First-principles data

We ran r2SCAN+rVV10 with HSE06 band edges on a monoclinic SrSiO$_{3}$(10$\bar{1}$)/trigonal BaMg$_{2}$Bi$_{2}$(0001) stack and found that its E$_{v}$(SrSiO$_{3}$) - E$_{v}$(BaMg$_{2}$Bi$_{2}$) is -5.22 eV and its E$_{c}$(SrSiO$_{3}$) - E$_{c}$(BaMg$_{2}$Bi$_{2}$) is 0.67 eV.